r2SCAN run on ZrFeAl (Amm2) finished: density = 5.96 g/cm³, energy above competing phases = 9 meV/atom, cohesive energy = 5.05 eV/atom, states at Fermi level = 0.64 per eV per atom
r2SCAN run on Cu8N (Fm-3m) finished: density = 8.62 g/cm³, cohesive energy = 3.79 eV/atom, states at Fermi level = 0.369 per eV per atom
r2SCAN run on Nb3B2 (P4/mbm) finished: density = 7.86 g/cm³, energy above competing phases = -32 meV/atom, cohesive energy = 7.05 eV/atom, states at Fermi level = 0.27 per eV per atom; vs lab value: density = 8 g/cm³ (X-ray)
r2SCAN run on Ti5WRe6 (Immm) finished: density = 14.19 g/cm³, energy above competing phases = 5 meV/atom, cohesive energy = 6.83 eV/atom, states at Fermi level = 0.50 per eV per atom